Calculated properties

Calculations on AgZr$_2$Hf (#123) with DFT-HSE06 yield a density of states within about 0.2 eV of the Fermi level of 0.631 states/eV per atom and a mean Fermi velocity of 2.976 10⁵ m/s.
Calculations on VNbNiO$_6$ (#1) with DFT-r2SCAN (remark: doubtful) yield a hole mass (harmonic mean over directions) of 1.562 m_e.
Calculations on CdCu$_2$SiS$_4$ (#31) (+0.75% uniaxial strain along [010]) with DFT-PBEsol yield an energy relative to the unstrained cell of 0.269 meV/atom and a uniaxial stress, positive in tension of 0.616 GPa.
Calculations on AlZnMg (#189) with DFT-PBEsol (remark: without LO-TO splitting) yield a top optical phonon of 297 cm⁻¹.